Calculated properties

With HSE, we obtain for Al on Si's site next to Si on C's site in 4H-SiC [P63mc] (in its lowest form at each charge) (remark: the pair may not be bound; not checked against measurements) a transition level above the valence band top at a hydrostatic volume change of -1.5% (0/-1) of 1.502 eV, a transition level above the valence band top at a hydrostatic volume change of +1.5% (0/-1) of 1.432 eV, a transition level above the valence band top at -2% biaxial strain in the (001) plane (0/-1) of 1.259 eV, a transition level above the valence band top at +2% biaxial strain in the (001) plane (0/-1) of 1.469 eV, a transition level above the valence band top at -1% strain under uniaxial stress along [100] (0/-1) of 1.375 eV and a transition level above the valence band top at +1% strain under uniaxial stress along [100] (0/-1) of 1.450 eV.

With HSE, we obtain for interstitial Fe in zinc-blende GaAs [F-43m] (in its lowest form at each charge) a transition level above the valence band top at a hydrostatic volume change of -1.5% (+2/+1) of 0.147 eV, a transition level above the valence band top at a hydrostatic volume change of +1.5% (+2/+1) of 0.255 eV, a transition level above the valence band top at -2% biaxial strain in the (001) plane in the most favourable orientation (+2/+1) of 0.040 eV, a transition level above the valence band top at +2% biaxial strain in the (001) plane in the most favourable orientation (+2/+1) of 0.138 eV, a transition level above the valence band top at -1% strain under uniaxial stress along [110] in the most favourable orientation (+2/+1) of 0.121 eV and a transition level above the valence band top at +1% strain under uniaxial stress along [110] in the most favourable orientation (+2/+1) of 0.186 eV.

With HSE, we obtain for a pair made of a substitutional Al impurity and a substitutional Te impurity in Si-I (lowest-energy structure taken separately for each charge) a transition level above the valence band top at a hydrostatic volume change of -1.5% (+1/0) of 1.048 eV, a transition level above the valence band top at a hydrostatic volume change of +1.5% (+1/0) of 1.076 eV, a transition level above the valence band top at -1% strain under uniaxial stress along [110] in the most favourable orientation (+1/0) of 0.966 eV and a transition level above the valence band top at +1% strain under uniaxial stress along [110] in the most favourable orientation (+1/0) of 0.999 eV.